First-principles data

Crystal & Space group & System & Theory & Remark & Result \\
\hline
zinc-blende BAs & - & Si–C defect pair (Si$_{\mathrm{B}}$–C$_{\mathrm{As}}$), charge 0, C3v symmetry, atom: the defect's Si, with 1 C, 3 As and 3 B as neighbours & r²SCAN & - & single-atom (Einstein) wavenumber (stiffest axis, with all other atoms held) 455 cm-1; single-atom (Einstein) wavenumber (middle axis, with all other atoms held) 415 cm-1; single-atom (Einstein) wavenumber (softest axis, with all other atoms held) 415 cm-1 \\
2H-WS$_{2}$ & - & C–C defect pair (C$_{\mathrm{S}}$–C$_{\mathrm{S}}$), 2H polytype, at the measured lattice, charge -1, D3h symmetry, atom: the other of the defect's two C, with 1 C and 3 W as neighbours & r²SCAN & - & single-atom (Einstein) wavenumber (stiffest axis, with all other atoms held) 698 cm-1; single-atom (Einstein) wavenumber (middle axis, with all other atoms held) 694 cm-1; single-atom (Einstein) wavenumber (softest axis, with all other atoms held) 589 cm-1 \\
4H-SiC & P63mc & P on Si's site next to vanadium (V, which isn't a vacancy) on Si's site, 4H polytype, charge +1, C1 symmetry, atom: the defect's P, with 4 C as neighbours & r²SCAN & - & single-atom (Einstein) wavenumber (stiffest axis, with all other atoms held) 527 cm-1; single-atom (Einstein) wavenumber (middle axis, with all other atoms held) 512 cm-1; single-atom (Einstein) wavenumber (softest axis, with all other atoms held) 507 cm-1 \\
c-BN & - & H–Be defect pair (H$_{\mathrm{i}}$–Be$_{\mathrm{B}}$), charge 0, Cs symmetry, atom: the defect's Be, with 1 H and 3 N as neighbours & r²SCAN & - & single-atom (Einstein) wavenumber (stiffest axis, with all other atoms held) 1008 cm-1; single-atom (Einstein) wavenumber (middle axis, with all other atoms held) 936 cm-1; single-atom (Einstein) wavenumber (softest axis, with all other atoms held) 547 cm-1 \\
monoclinic Ga$_{2}$O$_{3}$ & - & Sn–Be defect pair (Sn$_{\mathrm{Ga}}$–Be$_{\mathrm{Ga}}$), charge 0, at a 4-fold site of Ga and a 6-fold site of Ga, Cs symmetry, atom: the defect's Be, with 4 O as neighbours & HSE06 at r2SCAN's lattice & - & single-atom (Einstein) wavenumber (stiffest axis, with all other atoms held) 731 cm-1 \\
wurtzite GaN & - & vacancy–Be defect pair (V$_{\mathrm{N}}$–Be$_{\mathrm{Ga}}$), charge +2, Cs symmetry, atom: the defect's Be, with 3 N as neighbours & r²SCAN & - & single-atom (Einstein) wavenumber (stiffest axis, with all other atoms held) 690 cm-1; single-atom (Einstein) wavenumber (middle axis, with all other atoms held) 667 cm-1; single-atom (Einstein) wavenumber (softest axis, with all other atoms held) 540 cm-1 \\
α-SnO & - & N–F defect pair (N$_{\mathrm{O}}$–F$_{\mathrm{O}}$), charge 0, C2 symmetry, atom: the defect's F, with 4 Sn, 3 O and 1 N as neighbours & r²SCAN & - & single-atom (Einstein) wavenumber (stiffest axis, with all other atoms held) 292 cm-1; single-atom (Einstein) wavenumber (middle axis, with all other atoms held) 280 cm-1; single-atom (Einstein) wavenumber (softest axis, with all other atoms held) 160 cm-1 \\
cubic GaP & - & P-site O, charge +1, C3v symmetry, atom: the defect's O, with 3 Ga as neighbours & r²SCAN & - & single-atom (Einstein) wavenumber (stiffest axis, with all other atoms held) 391 cm-1; single-atom (Einstein) wavenumber (middle axis, with all other atoms held) 389 cm-1; single-atom (Einstein) wavenumber (softest axis, with all other atoms held) 258 cm-1 \\
molybdenite (MoS$_{2}$) & P6$_{3}$/mmc & C–C defect pair (C$_{\mathrm{S}}$–C$_{\mathrm{S}}$), 2H polytype, at the measured lattice, charge -1, D3h symmetry, atom: the other of the defect's two C, with 1 C and 3 Mo as neighbours & r²SCAN & - & single-atom (Einstein) wavenumber (stiffest axis, with all other atoms held) 654 cm-1; single-atom (Einstein) wavenumber (middle axis, with all other atoms held) 650 cm-1; single-atom (Einstein) wavenumber (softest axis, with all other atoms held) 582 cm-1 \\
wurtzite AlN & - & Si–Ga defect pair (Si$_{\mathrm{Al}}$–Ga$_{\mathrm{Al}}$), charge -1, Cs symmetry, atom: the defect's Si, with 4 N as neighbours & r²SCAN & - & single-atom (Einstein) wavenumber (stiffest axis, with all other atoms held) 629 cm-1; single-atom (Einstein) wavenumber (middle axis, with all other atoms held) 553 cm-1; single-atom (Einstein) wavenumber (softest axis, with all other atoms held) 520 cm-1 \\
cuprite (Cu$_{2}$O) & - & N–Cl defect pair (N$_{\mathrm{O}}$–Cl$_{\mathrm{O}}$), charge 0, Cs symmetry, atom: the defect's N, with 5 Cu as neighbours & r²SCAN & the structure may be metastable in r2SCAN & single-atom (Einstein) wavenumber (stiffest axis, with all other atoms held) 669 cm-1; single-atom (Einstein) wavenumber (middle axis, with all other atoms held) 616 cm-1; single-atom (Einstein) wavenumber (softest axis, with all other atoms held) 555 cm-1 \\